DFT results

| Formula | System | Theory | Remark | Excess specific resistance relative to the clean boundary [fΩ m²] | AR [fΩ m²] | Mean probability of electron backscattering at the interface [%] | Landauer G/A [×10¹⁵ S/m²] |
|---|---|---|---|---|---|---|---|
| Cl-containing symmetric tilt CSL boundary Σ13 (431)[-111] in fcc-Cu | substituting for Cu, 3.07 solute atoms per nm² | r2SCAN + Landauer transport | this method missed its lab check on pure metals' clean boundaries; may not be converged | 0.484 | 0.626 | 41.9 | 0.6700 |
| Mn at the Σ3 (112)[1-10] symmetric tilt grain boundary (coherent twin) in bcc Mo | substituting for Mo, 8.22 solute atoms per nm² | LDA + Landauer transport | the same calculation in r2SCAN missed its lab check on pure metals' clean boundaries; the solute changed the boundary's structure; the functionals differ widely on the added resistance; what a magnetic solute adds depends strongly on the functional; may not be converged | 0.1 | 0.738 | 48.1 | 0.6524 |
| Al-site Mg in the Σ5 (310)/[001] symmetric tilt GB of NiAl with the CsCl structure | 3.86 solute atoms per nm² | LAK + Landauer transport | the same calculation in r2SCAN missed its lab check on pure metals' clean boundaries; may not be converged | 0.028 | 0.623 | 38.3 | 0.6156 |
| O at the symmetric (11-24)[1-100] tilt GB in Ru (hcp) | interstitial, 3.1 solute atoms per nm² | LAK + Landauer transport | the same calculation in r2SCAN missed its lab check on pure metals' clean boundaries; may not be converged | -0.139 | 0.610 | 51.9 | 0.8503 |
| fcc Rh Σ5 (310)[001] symmetric tilt grain boundary with F segregant | interstitial, 1.09 solute atoms per nm² | LAK + Landauer transport | the same calculation in r2SCAN missed its lab check on pure metals' clean boundaries; may not be converged | -0.018 | 0.484 | 53.6 | 1.106 |
| Mn substituting for Ru at the Σ3 (111)[1-10] symmetric tilt grain boundary in CsCl-type RuAl | 6.49 solute atoms per nm² | LDA + Landauer transport | the same calculation in r2SCAN missed its lab check on pure metals' clean boundaries; the functionals differ widely on the added resistance; what a magnetic solute adds depends strongly on the functional; may not be converged | 0.32 | 1.81 | 71.5 | 0.3950 |
| fcc Ir Σ11 (113)[1-10] symmetric tilt GB with Mo at the boundary | substituting for Ir, 2.72 solute atoms per nm² | LAK + Landauer transport | the same calculation in r2SCAN missed its lab check on pure metals' clean boundaries; the solute hardly binds there; the solute's site lies off the boundary plane; may not be converged | 0.125 | 0.423 | 45.9 | 1.085 |
| Al substituting for Si at the (112)[1-10] symmetric tilt grain boundary in C11b MoSi2 | 2.44 solute atoms per nm² | LAK + Landauer transport | the same calculation in r2SCAN missed its lab check on pure metals' clean boundaries; may not be converged; sensitive to the cell, as the crystal has few channels | 16.4 | 32.8 | 79.2 | 0.02417 |
| P substituting for Ti at the (131) twin boundary in C54 TiSi2 | 2.74 solute atoms per nm², with a the shortest axis and c the longest | r2SCAN + Landauer transport | this method missed its lab check on pure metals' clean boundaries; may not be converged | -0.17 | 1.77 | 52.5 | 0.2962 |